{"formula": "alpha-BiB₃O₆", "sg": "C2", "case": "+2.25% biaxial strain parallel to (100)", "xc": "DFT-PBEsol", "remark": "doubtful", "hole eff. mass (directional harmonic avg.) [mₑ]": 1.596}
{"formula": "ordered Cd₀.₂Zn₀.₈S", "sg": "R3m", "case": "uniaxially strained by +1% along [0001]", "xc": "DFT (LDA)", "hole eff. mass (directional harmonic avg.) [mₑ]": 0.519}
{"formula": "W2SSe3", "case": "sheet, -0.8% uniaxial strain in its plane, at right angles to a shortest lattice vector", "xc": "GFN1-xTB (tight binding)", "hole eff. mass (directional harmonic avg.) [mₑ]": 0.791, "strain energy [meV/atom]": 0.686, "in-plane uniaxial stress (+ tensile, − compressive) [N/m]": -0.897}
{"formula": "LuLaO₃", "sg": "P2₁/m", "case": "-1% biaxial strain parallel to (001)", "xc": "DFT-PBEsol", "hole eff. mass (directional harmonic avg.) [mₑ]": 3.889, "strain energy [meV/atom]": 1.182, "average of the two in-plane principal stresses (tension taken as positive) [GPa]": -1.288}
{"formula": "Pb₄SnSeTe₄", "sg": "R3m", "xc": "LAK", "remark": "doubtful", "hole eff. mass (directional harmonic avg.) [mₑ]": 0.110}
{"formula": "grattarolaite (Fe₃PO₇)", "case": "+2.4% biaxial (0001) strain at constant perpendicular cell length", "xc": "DFT-PBE", "remark": "not the ground state; doubtful", "hole eff. mass (directional harmonic avg.) [mₑ]": 2.627, "strain energy [meV/atom]": 10.63}
{"formula": "BeK₄PAs", "sg": "R3m", "xc": "RPBE+D3", "remark": "doubtful", "hole eff. mass (directional harmonic avg.) [mₑ]": 2.866}
{"formula": "Ag₂GeO₂", "sg": "C2/c", "case": "uniaxially strained by +3% along [001]", "xc": "DFT-PBEsol", "hole eff. mass (directional harmonic avg.) [mₑ]": 0.855, "strain energy [meV/atom]": 3.615, "uniaxial stress σ (positive in tension) [GPa]": 2.653}
{"formula": "cubic perovskite AlLaO₃", "xc": "PBE+D3", "remark": "doubtful", "hole eff. mass (directional harmonic avg.) [mₑ]": 0.903}
{"formula": "GaAl₃Sb₂As₂", "sg": "Cmm2", "case": "+3.6% biaxial strain parallel to (001)", "xc": "DFT-PBE", "remark": "doubtful: the gap is so narrow that the bands may be inverted", "hole eff. mass (directional harmonic avg.) [mₑ]": 0.093}
{"formula": "MgCuF3", "sg": "P2/m", "xc": "DFT-PBE", "remark": "doubtful", "hole eff. mass (directional harmonic avg.) [mₑ]": 2.693}
{"formula": "NaH₄N₃C₃O₄", "sg": "P-1", "case": "uniaxially strained by +2% along [001]", "xc": "PBE+D3(BJ)", "remark": "doubtful", "hole eff. mass (directional harmonic avg.) [mₑ]": 6.575}
{"formula": "RuLaSr₂O₆", "sg": "R-3", "case": "+1.5% biaxial strain parallel to (11-20)", "xc": "DFT-PBE", "remark": "doubtful", "hole eff. mass (directional harmonic avg.) [mₑ]": 3.238}
{"formula": "LuCuSSe", "sg": "I41md", "xc": "DFT-r2SCAN", "hole eff. mass (directional harmonic avg.) [mₑ]": 0.726}
{"formula": "Si2N2O", "sg": "Cmc21", "case": "+3% biaxial strain in the (100) plane", "xc": "DFT-r2SCAN", "hole eff. mass (directional harmonic avg.) [mₑ]": 2.436}
{"formula": "AlGa₂In₃P₆", "sg": "Cm", "case": "+1.5% biaxial strain parallel to (001)", "xc": "DFT (LDA)", "hole eff. mass (directional harmonic avg.) [mₑ]": 0.191, "strain energy [meV/atom]": 3.621, "average of the two in-plane principal stresses (tension taken as positive) [GPa]": 1.754}
{"formula": "monoclinic WNiO₄", "case": "+1.5% biaxial strain parallel to (001)", "xc": "DFT-r2SCAN", "remark": "doubtful", "hole eff. mass (directional harmonic avg.) [mₑ]": 2.329}
{"formula": "InNa₂ClBr₂", "sg": "P3m1", "xc": "DFT-PBEsol", "remark": "doubtful", "hole eff. mass (directional harmonic avg.) [mₑ]": 1.792}
{"formula": "Mg3S2Se", "sg": "P-6m2", "xc": "SCAN", "hole eff. mass (directional harmonic avg.) [mₑ]": 0.543}
{"formula": "ordered Ge₁.₅Si₁.₅N₄", "sg": "R3", "case": "+1.6% biaxial (0001) strain at constant perpendicular cell length", "xc": "DFT (LDA)", "hole eff. mass (directional harmonic avg.) [mₑ]": 1.372, "average of the two in-plane principal stresses (tension taken as positive) [GPa]": 9.051}
{"formula": "Na₂KAsO₄", "sg": "I-42m", "xc": "DFT-PBEsol", "remark": "doubtful", "hole eff. mass (directional harmonic avg.) [mₑ]": 4.274}
{"formula": "8H-ZnS", "sg": "P6₃mc", "xc": "DFT-PBEsol", "hole eff. mass (directional harmonic avg.) [mₑ]": 0.389, "experimental value": "ZnS (phase not stated): hole mass 0.59 m_e"}
{"formula": "Al₄TeSe₂S", "sg": "P3m1", "case": "uniaxially strained by -0.8% along [1-100]", "xc": "DFT (LDA)", "hole eff. mass (directional harmonic avg.) [mₑ]": 0.305}
{"formula": "Ta₂SrBa₃O₉", "sg": "P6₃/mmc", "case": "-2.4% biaxial strain parallel to (10-10)", "xc": "DFT-PBEsol", "hole eff. mass (directional harmonic avg.) [mₑ]": 2.691, "strain energy [meV/atom]": 10.08, "average of the two in-plane principal stresses (tension taken as positive) [GPa]": -3.957}